{"formula": "SrNb8O14", "sg": "Pbam", "case": "interstitial Cu", "xc": "r²SCAN", "relaxation volume of one Cu interstitial [Å3]": 10.8, "change in total cell magnetisation on addition of one copper atom [μ_B]": 0.00}
{"formula": "BeZnGe₂N₄", "sg": "I4̄", "case": "Cu interstitial defect", "xc": "r²SCAN", "relaxation volume of one Cu interstitial [Å3]": 17.6, "change in total cell magnetisation on addition of one copper atom [μ_B]": 1}
{"formula": "Zn₂Cd₃TeSe₄", "sg": "Imm2", "case": "Cu interstitial defect", "xc": "r2SCAN+rVV10", "relaxation volume of one Cu interstitial [Å3]": 16.4, "change in total cell magnetisation on addition of one copper atom [μ_B]": 0.00}
{"formula": "In2Al4O9", "sg": "P-3c1", "case": "interstitial Cu", "xc": "r²SCAN", "relaxation volume of one Cu interstitial [Å3]": 21.7, "change in total cell magnetisation on addition of one copper atom [μ_B]": 0.00}